Calculated properties

When CaVF6 (P-1) is calculated with r2SCAN+U, the elastic stiffness constant C24 is 14.2 GPa, the elastic stiffness constant C25 is 6.5 GPa, the elastic stiffness constant C26 is -0.9 GPa, the elastic stiffness constant C34 is -0.3 GPa, the elastic stiffness constant C35 is -0.8 GPa and the elastic stiffness constant C36 is -0.7 GPa.